Fe(SO₄)₂ (C2/m) | r²SCAN+U+rVV10 | calculated least direct gap 0.71 eV
RbNdSe₂ (R3̄m) | DFT-HSE06 (remark: 4f levels left out) | calculated least direct gap 3.26 eV
Nd₁₀S₁₉ (P4₂/n) | DFT-HSE06 (remark: 4f levels left out) | calculated least direct gap 1.19 eV
double perovskite Sr₂CrTaO₆ | GW (G0W0@r²SCAN) | calculated least direct gap 3.51 eV | calculated band gap with spin-orbit coupling 3.36 eV | quasiparticle weight at valence top 0.71 | quasiparticle weight at conduction bottom 0.77